Computed values

compound; space group; system; functional; remark; electron effective mass [m_0]
TiSiO4 (titanium orthosilicate); P21; at the lattice parameters of SiGeO4; rSCAN; doubtful; 4.96